Simulation summary

Tsu-Esaki tunnelling with the PBEsol/HSE06 barrier and PBEsol band mass run on HfN on 2.6 nm HfO2 and 0.5 nm SiO2, oxygen plane with 1 C and 2 N, contact plane with 3 Ga, second plane with 3 C and 1 vacant finished: log10 of the gate leakage J_leak = -4.48 A/cm²